Task: estimate the LAK on r2SCAN+rVV10 geometries result for γ-InSe (R3m) doped with N on 2% of the Se sites (3.4×10²⁰ cm⁻³) (bulk van der Waals crystal, ordered neutral dopants on the site next to 3 In in the layer's lower half along z, lattice fixed at undoped-host r2SCAN+rVV10 values, 3m site, without spin-orbit coupling) (remark: not checked against measurements; another form is close in energy, and other methods may prefer it; its carriers are neither clearly free nor bound).
Answer: doping-induced conduction band edge shift (aligned at the host cores) -0.047 eV, retained spectral weight at the conduction band minimum (CBM) 98 %, N character at the bottom of the conduction band 0.9 % and minority-minus-majority spin splitting of the conduction band minimum (CBM) 0.019 eV

Task: estimate the r2SCAN result for a Ga atom (bonded to 4 O; 2.76 Å from the defect) at interstitial H (charge -1; as H on metal; nearest metals Ga at 1.5 Å, Ga at 2.5 Å, Ga at 2.8 Å, Ga at 3.0 Å and Ga at 3.1 Å) in amorphous Ga-Zn oxide (Ga:Zn = 2:1) (remark: not checked against measurements; a learned potential made the glass; usually not the lowest form at this charge; without the cell's charged background, about 0.2 eV higher per unit of positive charge; with the core hole its sign may differ).
Answer: Ga 1s BE shift (initial state only) vs. mean Ga BE of the defect-free film 0.01 eV and initial-state Ga 1s core-level shift (CLS) from the same atom's binding energy in the pristine structure 0.16 eV

Task: estimate the r2SCAN+rVV10//rev-vdW-DF2 result for the cleavage of CH₃C(CH₂)NCCH₃* into CH₃CNC(CH₂)CH₂* and H* on the Al/Cu-terminated (101) surface of θ-phase CuAl₂ (remark: not checked against measurements).
Answer: ΔE_rxn (species adsorbed separately) 0.05 eV

Q: What does r2SCAN with a full core hole give for an O atom (neighbours Ga at 1.94 Å (which has 4 O), Zn at 2.01 Å (4 O), Zn at 2.04 Å (4 O), Ga at 2.14 Å (4 O); 2.61 Å from the defect) at an O vacancy (charge 0; the missing O was bonded to 3 Ga; nearest metals Ga at 1.6 Å, Ga at 1.7 Å, Ga at 2.4 Å, Zn at 3.0 Å and Zn at 3.4 Å) in amorphous Ga-Zn mixed oxide with a molar Ga-to-Zn ratio of 1:1 (1 eV broadening applied, energy calibrant: measured ZnO peak) (remark: such values missed their lab check; a learned potential made the glass)?
A: The O K-edge absorption onset at a cross section of 0.25 Mb is 532.34 eV, the normalized first moment of the O K-edge XAS spectrum over 528–548 eV is 538.69 eV, the photon energy of the 1st of 2 absorption maxima at the oxygen K edge is 533.9 eV and the hν at the 2nd of 2 O K-edge absorption maxima is 543.1 eV.

Q: What does DD-PBE0 on HSE06 geometries give for Ca on the Ga site (CaGa) in beta-gallium oxide (charge +1, spin 1, on the Ga site with 6 O at a mean 2.00 Å, about C1 symmetry, nucleus: Ga with 4 O at 1.81 to 1.91 Å, 1.91 Å from the atom with the most spin)?
A: The ⁶⁹Ga quadrupole coupling constant is 38.2 MHz and the Voronoi spin population of the atom is -0.005 electrons.

Task: estimate the rev-vdW-DF2 result for solid Mn(hmds)2(thf)2 (molecular solid crystallizing in P21/c, primitive cell containing 4 formula units) (remark: this method missed its lab check on differences between like compounds; this functional's sublimation energies depend on the pseudopotentials).
Answer: vibrationless sublimation energy Δ_subE at 0 K 153.4 kJ/mol, enthalpy of sublimation at 298 K, estimated as the static sublimation energy minus 2RT 148.4 kJ/mol, cohesive energy of the crystal relative to unrelaxed molecules 163.2 kJ/mol and ΔE_relax (isolated molecule, crystal geometry → optimized geometry) -9.8 kJ/mol

Task: estimate the LAK on r2SCAN geometries result for a Zn atom (bonded to 5 O; 2.48 Å from the defect) at two interstitial H from a split H2 (charge 0; as one H on metal and a hydroxyl; the metals nearest to either H are Zn at 1.6 Å, Zn at 2.4 Å, Zn at 2.4 Å, Zn at 2.5 Å and In at 2.6 Å) in amorphous In-Zn mixed oxide with a molar In-to-Zn ratio of 1:2 (remark: such values missed their lab check; a learned potential made the glass).
Answer: C_Q (e²qQ/h) of ⁶⁷Zn 22.6 MHz

Task: estimate the r2SCAN+rVV10 result for polar orthorhombic (Pca21) Hf0.5Zr0.5O2 with Lu on 6.25% of the cation sites and compensating vacancies on 1.56% of the O sites (clamped to the polar phase's (001) plane at +2% biaxial strain, in its own lowest orientation, one quasi-random Hf15Zr15Lu2O63 cell) (remark: not checked against measurements).
Answer: relative energy with respect to the ferroelectric Pca2_1 film -14.7 meV per formula unit

Task: estimate the DD-RSH-CAM result for a Cr interstitial defect (Crᵢ) in silicon carbodiimide nitride (Aea2) (remark: a lower state may be missing; this method missed its lab check on levels).
Answer: emission linewidth at 300 K for electron capture by the +2 charge state 0.78 eV

Q: What does r2SCAN+rVV10 on rev-vdW-DF2 geometries give for an ordered monolayer of the thiol C6H5F9S (R-SH → RS* + ½ H2, R = 1H,1H,2H,2H-perfluorohexyl) on (111) face of bare rhodium (coverage 2.68 molecules nm⁻², 1 per surface cell) (remark: this kind of calculation missed its lab check; such changes were mostly too negative)?
A: The work function difference (coated minus uncoated) is -0.25 eV.

Q: What does HSE06 give for H_i in a-In-Mg-Zn-O (In:Mg:Zn = 3:1:2) (mean across sites) (remark: a learned potential made the glass; probably too shallow; leaves out levels buried in the valence band, so may be too shallow)?
A: The filled Kohn-Sham level of H relative to the conduction band minimum, charge -1 is -1.72 eV.

Task: estimate the ωB97X-D3(BJ) result for the vapor-phase ligand metathesis of SiH₂ClCH₃ with SiH₄ giving SiH₃Cl and SiH₃CH₃.
Answer: interatomic distance R(Si-H) of the newly created bond in the first product 1.48 Å, Si–H Mayer bond order in the first product (new bond) 0.95, Hirshfeld charge q(Si) in the first product 0.34 e, newly formed Si–C bond distance in product 2 1.87 Å, Si–C Mayer bond order in the second product (new bond) 1.10 and Hirshfeld atomic charge of Si in the second reaction product 0.31 e